rhombohedral CrSb3S8 in R-3m
functional: HSE03
total magnetic moment per atom: 0.2 μ_B/atom